(10$\bar{1}$0)-oriented Zr$_{2}$ScN$_{3}$ surface (P$\bar{3}$m1), d$_{slab}$ = 11.1 Å
functional: r2SCAN+SOC
calculated band gap: 0.00 eV

Zn$_{5}$S$_{2}$SeTe$_{2}$ (I$\bar{4}$m2), neutral interstitial Se (Se$_{i}$), cell size N$_{atoms}$ = 30
functional: DD-PBE0
calculated maximum gap around the Fermi energy: 2.091 eV
calculated occupied-unoccupied gap: 2.091 eV

Hf$_{2}$O (P4$_{2}$/mnm)
functional: DFT (PBEsol)
volume per atom: 15.1 Å^3/atom

GaCoMo (I4mm)
functional: PET-OMat-S (machine-learned potential)
ΔE$_{f}$: -0.12 eV atom⁻¹

(110)-oriented CuGd$_{3}$O$_{6}$ surface (P$\bar{1}$), d$_{slab}$ = 11.8 Å
functional: PBEsol+DMFT
maximum long-time d-shell magnetic moment in the paramagnetic phase: 0.031 Bohr magnetons
largest unscreened (instantaneous) d-shell local moment: 0.812 Bohr magnetons

Zn$_{2}$CuRh$_{3}$, slab model of the (010) surface, thickness ≈ 13 Å, indexed as {110} in the underlying cubic cell
functional: DFT (PBEsol)
electronic density of states near the Fermi level (within about 0.2 eV): 1.332 states/eV per atom

Pt2Zn3Sn2 (P63/mmc), Ag substituting for Zn (9-fold site), 1 in 18
functional: DFT (r2SCAN)
unit cell dimension a: 4.354 angstrom
c-axis length: 15.58 angstrom
average of the 9 shortest interatomic distances from the doping site: 2.739 angstrom
volume change per atom: 0.708 %

(100)-oriented CrTiN surface (P4/nmm), d$_{slab}$ = 7.3 Å
functional: DFT (r2SCAN)
remark: doubtful
net magnetization: 0.27 μB per atom